Computed values

When aqueous [In(H2NSO3)(H2O)5]²⁺ (octahedral, singlet, ligand bound by 1 amide N; ligand, in any protonation state: sulfamate) is calculated with B3LYP-D4/C-PCM with 12 explicit outer waters, the mean bond length from In to the ligand's amide N is 2.280 Å, the mean bond length from In to water is 2.205 Å, the number of hydrogen bonds donated to the outer waters is 10 and the number of hydrogen bonds accepted from the outer waters is 4.